Computed values

Crystal	Case	Method	Remark	Result
amorphous HfAl2O5	Bi on Al's site	DFT-HSE06	this method missed its lab check; a learned potential made the glass	standard deviation over sites of the vertical level above valence band (charge +2 to +1) 0.28 eV; standard deviation over sites of the vertical level above valence band (charge +1 to +2) 0.36 eV; standard deviation over sites of the vertical level above valence band (charge +1 to 0) 0.35 eV; standard deviation over sites of the vertical level above valence band (charge 0 to +1) 0.43 eV; standard deviation over sites of the vertical level above valence band (charge -1 to 0) 0.53 eV
melt-quenched amorphous Ge11Se52Te37	-	r2SCAN+rVV10	a learned potential made the glass	density 4.879 g/cm³; Young's modulus 16.350 GPa; mean coordination 2.327; mean bond length 2.537 Å; formation energy 0.006 eV/atom